DFT-r2SCAN run on amorphous InGaZnO4 of low density (5.24 g/cm³), O atom (bonded to 2 In, 1 Ga and 1 Zn; 3.66 Å from the defect) at an O vacancy (charge +2; the missing O was bonded to 2 In and 1 Ga; nearest metals In at 2.4 Å, Ga at 2.5 Å, In at 2.6 Å, Ga at 3.2 Å and In at 3.4 Å) (remark: not checked against measurements; a learned potential made the glass; without the cell's charged background, about 0.2 eV higher per unit of positive charge; with the core hole its sign may differ) finished: initial-state O 1s binding-energy shift (relative to its element's mean in the defect-free film) = 0.51 eV, initial-state O 1s binding-energy shift (relative to the same atom without the defect) = -0.01 eV
DFT-r2SCAN run on non-crystalline In–Ga–Zn oxide with [In]:[Ga]:[Zn] = 1:2:1, O atom (bonded to 1 In, 1 Ga and 1 Zn; 3.09 Å from the defect) at an O vacancy (charge 0; the missing O was bonded to 1 In, 2 Ga and 1 Zn; nearest metals Ga at 1.6 Å, In at 1.7 Å, Ga at 2.1 Å, Zn at 2.5 Å and Zn at 3.6 Å) (remark: not checked against measurements; a learned potential made the glass; with the core hole its sign may differ) finished: initial-state O 1s binding-energy shift (relative to its element's mean in the defect-free film) = -0.38 eV, initial-state O 1s binding-energy shift (relative to the same atom without the defect) = 0.10 eV